r2SCAN+U predicts that Cs2PbNiF6 (Fm-3m) has a calculated least direct gap of 4.67 eV.
r2SCAN predicts that BaSrB2O5 (P-1) has a calculated least direct gap of 4.74 eV.
r2SCAN+U predicts that LiCoO2 (Pna21) has a calculated least direct gap of 1.55 eV.
HSE06 predicts that LiAgIn2Se4 (Pmn21) has a calculated least direct gap of 1.60 eV.
HSE06 gives the cesium selenide Cs2Se (Pbca) a calculated least direct gap of 2.73 eV.
HSE06 predicts that the mercury cadmium sulfide HgCdS2 (R3m) has a calculated least direct gap of 1.12 eV.
HSE06 predicts that intermetallic Na2LiLuBi2 (P-4m2) has a calculated least direct gap of 1.78 eV and a calculated band gap with spin-orbit coupling of 1.26 eV.
HSE06 gives bazirite (BaZrSi3O9) a calculated least direct gap of 6.58 eV.
r2SCAN+rVV10 predicts that the thallium mercury selenide Tl2HgSe4 (Cmc2_1) has a calculated least direct gap of 0.36 eV.
r2SCAN predicts that LaNiCm2O6 (P-1) has a calculated least direct gap of 0.45 eV.
HSE06 predicts that the potassium sodium phosphide KNaP3 (Fmmm) has a calculated least direct gap of 1.23 eV.
r2SCANh gives Li3B13N14 (Pm) a calculated least direct gap of 1.21 eV, a density of 2.17 g/cm³ and an energy above competing phases of 53 meV/atom.